| Crystal | System | Theory | Remark | Segregation energy from the film's middle (negative if favorable) [eV per Si] |
|---|---|---|---|---|
| a free-standing (101) film of 6 cation layers cut from tetragonal (P42/nmc) Hf0.5Zr0.5O2 | indexed on a 3.6 × 3.6 × 5.2 Å cell, Hf and Zr in alternate planes, with 2 H2O taken up on each face, doped with 1 Si for Hf per 45 Å² cell, dopants in the outermost cation layer at the face with the higher vacuum level before doping | r2SCAN+rVV10 | this method missed its lab check | -0.529 |